Compound  Space group  Method  Energy of formation [eV per atom]
In<sub>2</sub>Eu<sub>2</sub>Sr<sub>2</sub>N  I4<sub>1</sub>/amd, #141  r2SCAN+rVV10  -0.73